DFT results

According to DFT (r2SCAN), GaFe4Ta3 (space group R-3m, #166) has a Ta–Fe nearest-neighbor distance of 2.56 Å and a Fe–Ga nearest-neighbor distance of 2.62 Å.

At the r²SCAN+U level, FeSe4O10 (space group Pnc2, #30) shows a Se–O nearest-neighbor distance of 1.66 Å and a Fe–O nearest-neighbor distance of 1.98 Å.

According to r²SCAN+U, cotunnite-type MnF2 (space group Pnma, #62) has a Mn–F nearest-neighbor distance of 2.16 Å.

At the r²SCAN+U level, Co3Eu2O8 (space group C2/m, #12) shows a Co–O nearest-neighbor distance of 1.87 Å and a Eu–O nearest-neighbor distance of 2.17 Å.

At the r²SCAN+rVV10 level, C9H11CdClN6O (space group P-1) shows a C–H nearest-neighbor distance of 1.08 Å, a C–O nearest-neighbor distance of 1.24 Å, a shortest N–N bond length of 1.32 Å, a C–N nearest-neighbor distance of 1.33 Å, a Cd–O nearest-neighbor distance of 2.31 Å and a Cd–Cl nearest-neighbor distance of 2.50 Å.

According to r²SCAN+rVV10, BTe (space group R-3m, #166) has a shortest B–B bond length of 1.68 Å and a B–Te nearest-neighbor distance of 2.30 Å.

According to DFT (r2SCAN), Hf2Pd8P (space group Immm) has a Pd–P nearest-neighbor distance of 2.26 Å, a shortest Pd–Pd bond length of 2.74 Å and a Hf–Pd nearest-neighbor distance of 2.79 Å.

According to DFT (r2SCAN), cubic NaSbO3 (space group Fd-3m, #227) has a Sb–O nearest-neighbor distance of 1.98 Å and a Na–O nearest-neighbor distance of 2.54 Å.

At the DFT (r2SCAN) level, ZnInGa (space group P4/nmm) shows a Zn–Ga nearest-neighbor distance of 2.68 Å and a Zn–In nearest-neighbor distance of 2.80 Å.

At the DFT (r2SCAN) level, PuCrGa2O8 (space group Cmmm, #65) shows a Cr–O nearest-neighbor distance of 1.88 Å, a Ga–O nearest-neighbor distance of 1.97 Å and a Pu–O nearest-neighbor distance of 2.03 Å.

According to DFT (r2SCAN), Pt4Ni5Co2 (space group C2/m, #12) has a shortest Ni–Ni bond length of 2.46 Å, a Co–Ni nearest-neighbor distance of 2.48 Å and a Ni–Pt nearest-neighbor distance of 2.53 Å.

According to r²SCAN+rVV10, Bi2BeFr4 (space group R-3m, #166) has a Be–Bi nearest-neighbor distance of 2.34 Å, a Fr–Be nearest-neighbor distance of 3.91 Å and a Fr–Bi nearest-neighbor distance of 3.91 Å.